Computed values

## RbTl2ScBr6 in R-3, No. 148
r2SCAN+rVV10 results
average Rb Bader charge: 0.85 e
average Tl Bader charge: 0.71 e
average Sc Bader charge: 1.93 e
average Br Bader charge: -0.70 e